Simulation summary

HISS run on near-interfacial V_O in model 2 of an amorphous SiO2/InGaZnO4 bilayer, both layers amorphous, z = 2.3 Å into amorphous InGaZnO4, with z = 0 at interface 1 (remark: one site in one model; one charge is only metastable; the defect moves or rebonds away from this site; an unsure charge correction; a lower structure may be missing; the same calculation in HSE06 missed its lab check) finished: (+2/+1) charge transition level above the a-InGaZnO4 VBM = 5.55 eV
HSE06 run on V_O + S near the interface of a-Al2O3 on a-InGaZnO4, z = 0.4 Å into amorphous Al2O3, with z = 0 at interface 2 (remark: one site in one model; one charge is only metastable; a nearby site is lower; a lower state of another sort isn't counted; includes a wider rearrangement of the stack; this method missed its lab check) finished: (+2/+1) charge transition level above the a-InGaZnO4 VBM = 3.96 eV